Calculated properties

crystal; symmetry; method; c33 [GPa]; c44 [GPa]; Hill-averaged Poisson ratio; polycrystalline longitudinal sound velocity [km/s]; v_t (polycrystal) [km/s]; elastic Debye temperature θ_D [K]
W2Ru; P-3m1; DFT (PBEsol); 502.4; 81.53; 0.385; 4.926; 2.133; 290.5